First-principles data

Crystal	Theory	Remark	Result
trigonal CaO2H2(0001) on top of rhombohedral Sb2Te3(0001)	r2SCAN+rVV10 with HSE06 band edges	-	band offset VBM(CaO2H2) − VBM(Sb2Te3) -1.29 eV; band offset CBM(CaO2H2) − CBM(Sb2Te3) 4.64 eV
film of α-MoB(001) on cubic SrZrO3(100)	r2SCAN+rVV10	this method failed a lab check: work of separation	separation work 1.36 J/m²